Computed values

Compound	Symmetry	Case	Functional	Result	lab value
Pt2PdCs2Se4	Fmmm	-	r2SCAN meta-GGA	volumetric mass density 6.668 g cm⁻³; mean nearest-neighbor separation 2.750 angstrom; cell length a 6.728 angstrom; length of lattice vector b 11.16 angstrom; lattice parameter c 14.30 angstrom; mean nearest-neighbour (NN) distance of platinum for a coordination number of 4 2.473 angstrom	-
CaBa	Cmmm	-	r2SCAN meta-GGA	volumetric mass density 2.784 g cm⁻³; mean nearest-neighbor separation 4.099 angstrom; cell length a 5.052 angstrom; length of lattice vector b 6.456 angstrom; lattice parameter c 6.487 angstrom; mean bond length between the Ca site and its 8 nearest neighbours 4.105 angstrom	-
SnTiO4	I4_1md	-	r2SCAN meta-GGA	volumetric mass density 5.662 g cm⁻³; mean nearest-neighbor separation 1.970 angstrom; cell length a 6.617 angstrom; lattice parameter c 6.177 angstrom; mean nearest-neighbour (NN) distance of titanium for a coordination number of 6 1.976 angstrom; mean nearest-neighbour (NN) distance of tin for a coordination number of 6 2.054 angstrom	-
ZnBa2O3	Immm	-	HSE06 hybrid DFT	volumetric mass density 6.126 g cm⁻³; mean nearest-neighbor separation 2.235 angstrom; cell length a 3.724 angstrom; length of lattice vector b 4.276 angstrom; lattice parameter c 13.21 angstrom; mean bond length between the Ba site and its 7 nearest neighbours 2.775 angstrom	-
GaY4N5	Immm	-	HSE06 hybrid DFT	volumetric mass density 6.044 g cm⁻³; mean nearest-neighbor separation 2.334 angstrom; cell length a 3.365 angstrom; length of lattice vector b 4.841 angstrom; lattice parameter c 16.71 angstrom; mean bond length between the Y site and its 6 nearest neighbours 2.406 angstrom	-
V2LuLaO8	I-4m2	-	r2SCAN meta-GGA	volumetric mass density 5.375 g cm⁻³; mean nearest-neighbor separation 1.823 angstrom; cell length a 7.251 angstrom; lattice parameter c 6.389 angstrom; mean nearest-neighbour (NN) distance of lanthanum for a coordination number of 8 2.467 angstrom; mean nearest-neighbour (NN) distance of lutetium for a coordination number of 8 2.375 angstrom	-
SnIrNiTi	I-4m2	-	r2SCAN meta-GGA	volumetric mass density 11.47 g cm⁻³; mean nearest-neighbor separation 2.720 angstrom; cell length a 4.132 angstrom; lattice parameter c 7.079 angstrom; mean bond length between the Ni site and its 12 nearest neighbours 2.788 angstrom	-
pseudocubic Si3P4	P-43m	+1.5% biaxial strain in the (110) plane	r2SCAN meta-GGA	volumetric mass density 2.578 g cm⁻³; mean nearest-neighbor separation 2.278 angstrom; distance from silicon to the closest atom in its first coordination shell 2.275 angstrom; distance from Si to its farthest first-shell neighbor 2.293 angstrom; strain component in the direction normal to (110) -0.514 %	-
CuTiZr	Imma	-	r2SCAN meta-GGA	volumetric mass density 6.527 g cm⁻³; mean nearest-neighbor separation 2.759 angstrom; cell length a 5.313 angstrom; length of lattice vector b 5.317 angstrom; lattice parameter c 7.300 angstrom; mean bond length between the Cu site and its 12 nearest neighbours 2.859 angstrom	-
In6AsP2Sb3	C2/m	-	DFT (PBEsol)	volumetric mass density 6.816 g cm⁻³; mean nearest-neighbor separation 2.809 angstrom; cell length a 6.897 angstrom; length of lattice vector b 11.94 angstrom; lattice parameter c 7.413 angstrom; lattice angle β of the conventional cell 108.0 °	-
YLa2Al2	Cmmm	-	DFT (PBEsol)	volumetric mass density 4.796 g cm⁻³; mean nearest-neighbor separation 2.961 angstrom; cell length a 4.270 angstrom; length of lattice vector b 15.40 angstrom; lattice parameter c 4.430 angstrom; mean bond length between the Y site and its 2 nearest neighbours 3.101 angstrom	-
Mo2W8NbTa	Cm	-	r2SCAN meta-GGA	volumetric mass density 16.60 g cm⁻³; mean nearest-neighbor separation 2.734 angstrom; cell length a 6.361 angstrom; length of lattice vector b 9.038 angstrom; lattice parameter c 6.923 angstrom; lattice angle β of the conventional cell 103.3 °	-
CuRhZrSc	F-43m	biaxially strained by +2.25% in the (001) plane	r2SCAN meta-GGA	volumetric mass density 7.181 g cm⁻³; mean nearest-neighbor separation 2.834 angstrom; distance from copper to the closest atom in its first coordination shell 2.834 angstrom; distance from Cu to its farthest first-shell neighbor 2.834 angstrom; strain component in the direction normal to (001) -2.644 %	-
AlZn2AgLa	Imm2	-	r2SCAN meta-GGA	volumetric mass density 6.550 g cm⁻³; mean nearest-neighbor separation 2.719 angstrom; cell length a 4.328 angstrom; length of lattice vector b 4.352 angstrom; lattice parameter c 10.89 angstrom; mean bond length between the La site and its 16 nearest neighbours 3.408 angstrom	-
ZnV3Nb2	Amm2	-	r2SCAN meta-GGA	volumetric mass density 7.429 g cm⁻³; mean nearest-neighbor separation 2.561 angstrom; cell length a 3.158 angstrom; length of lattice vector b 4.513 angstrom; lattice parameter c 12.67 angstrom; mean nearest-neighbour (NN) distance of vanadium for a coordination number of 8 2.670 angstrom	-
In2MgSr	Fm-3m	-	r2SCAN meta-GGA	volumetric mass density 5.140 g cm⁻³; mean nearest-neighbor separation 3.297 angstrom; cell length a 7.614 angstrom; mean bond length between the Sr site and its 8 nearest neighbours 3.297 angstrom	-
Al2SrS2Se2	Cccm	-	r2SCAN meta-GGA	volumetric mass density 3.389 g cm⁻³; mean nearest-neighbor separation 2.431 angstrom; cell length a 6.094 angstrom; length of lattice vector b 10.75 angstrom; lattice parameter c 10.88 angstrom; mean nearest-neighbour (NN) distance of aluminum for a coordination number of 4 2.332 angstrom	-
Ga2Cr2YC	P4/mmm	-	r2SCAN meta-GGA	volumetric mass density 6.421 g cm⁻³; mean nearest-neighbor separation 2.285 angstrom; cell length a 3.992 angstrom; lattice parameter c 5.587 angstrom; mean bond length between the Cr site and its 2 nearest neighbours 1.996 angstrom	-
WHf3Ti2C3	P3m1	-	DFT (PBEsol)	volumetric mass density 10.99 g cm⁻³; mean nearest-neighbor separation 2.173 angstrom; cell length a 3.137 angstrom; lattice parameter c 15.09 angstrom; mean bond length between the Hf site and its 3 nearest neighbours 2.234 angstrom	-
scheelite-type PWO	I4_1/a	initial space group C2/c	r2SCAN meta-GGA	volumetric mass density 8.363 g cm⁻³; mean nearest-neighbor separation 1.925 angstrom; cell length a 5.481 angstrom; lattice parameter c 12.03 angstrom; minimum W–neighbor distance d_min 1.787 angstrom	density 8.23 g/cm³ (scheelite, single crystal, X-ray density, X-ray diffraction), a = 5.46, c = 12.05 Å (stolzite)
GaTi6Si	Pm-3	-	DFT (PBEsol)	volumetric mass density 5.197 g cm⁻³; mean nearest-neighbor separation 2.552 angstrom; cell length a 4.973 angstrom; mean bond length between the Ti site and its 14 nearest neighbours 2.890 angstrom	-
Al2GaIn3P6	P-4m2	-	r2SCAN meta-GGA	volumetric mass density 3.944 g cm⁻³; mean nearest-neighbor separation 2.426 angstrom; cell length a 4.013 angstrom; lattice parameter c 17.09 angstrom; mean bond length between the P site and its 4 nearest neighbours 2.463 angstrom	-
SnSr2BaO	P4/mmm	-	r2SCAN meta-GGA	volumetric mass density 5.081 g cm⁻³; mean nearest-neighbor separation 2.842 angstrom; cell length a 5.227 angstrom; lattice parameter c 5.351 angstrom; mean nearest-neighbour (NN) distance of barium for a coordination number of 2 2.676 angstrom; mean nearest-neighbour (NN) distance of strontium for a coordination number of 2 2.613 angstrom	-
TiNb3CN2	Immm	-	r2SCAN meta-GGA	volumetric mass density 7.290 g cm⁻³; mean nearest-neighbor separation 2.115 angstrom; cell length a 4.367 angstrom; length of lattice vector b 4.409 angstrom; lattice parameter c 8.674 angstrom; mean bond length between the Ti site and its 4 nearest neighbours 2.154 angstrom	-
AlPtTa	Imma	-	r2SCAN meta-GGA	volumetric mass density 14.37 g cm⁻³; mean nearest-neighbor separation 2.659 angstrom; cell length a 5.081 angstrom; length of lattice vector b 5.200 angstrom; lattice parameter c 7.050 angstrom; mean bond length between the Pt site and its 6 nearest neighbours 2.554 angstrom	-
Pd2ScZn2	C2/m	-	DFT (PBEsol)	volumetric mass density 8.354 g cm⁻³; mean nearest-neighbor separation 2.611 angstrom; cell length a 7.599 angstrom; length of lattice vector b 4.480 angstrom; lattice parameter c 4.899 angstrom; lattice angle β of the conventional cell 112.1 °	-
niobium (Nb)	Im-3m	biaxially strained by -2% in the (001) plane	r2SCAN meta-GGA	volumetric mass density 8.727 g cm⁻³; mean nearest-neighbor separation 2.844 angstrom; distance from niobium to the closest atom in its first coordination shell 2.844 angstrom; distance from Nb to its farthest first-shell neighbor 2.844 angstrom; strain component in the direction normal to (001) 2.246 %	unstrained Nb (cubic, Im-3m): density 8.55 g/cm³
InYCO	R-3m	-	HSE06 hybrid DFT	volumetric mass density 6.190 g cm⁻³; mean nearest-neighbor separation 2.250 angstrom; cell length a 3.595 angstrom; lattice parameter c 33.33 angstrom; average first-shell bond length around the In site 2.154 angstrom	-
Al2STeSe	Cc	-	r2SCAN meta-GGA	volumetric mass density 3.604 g cm⁻³; mean nearest-neighbor separation 2.332 angstrom; cell length a 7.036 angstrom; length of lattice vector b 11.70 angstrom; lattice parameter c 7.014 angstrom; lattice angle β of the conventional cell 110.9 °	-
magnesium metastannate (MgSnO3)	R3c	-	r2SCAN meta-GGA	volumetric mass density 5.704 g cm⁻³; mean nearest-neighbor separation 2.035 angstrom; cell length a 5.239 angstrom; mean bond length between the Mg site and its 3 nearest neighbours 2.036 angstrom	-
TaZr3N	Pm-3m	-	r2SCAN meta-GGA	volumetric mass density 8.569 g cm⁻³; mean nearest-neighbor separation 2.434 angstrom; cell length a 4.495 angstrom; mean bond length between the Zr site and its 2 nearest neighbours 2.247 angstrom	-
SnPt2Ir	P4/mmm	-	r2SCAN meta-GGA	volumetric mass density 18.24 g cm⁻³; mean nearest-neighbor separation 2.796 angstrom; cell length a 3.954 angstrom; lattice parameter c 4.083 angstrom; mean bond length between the Ir site and its 12 nearest neighbours 2.827 angstrom	-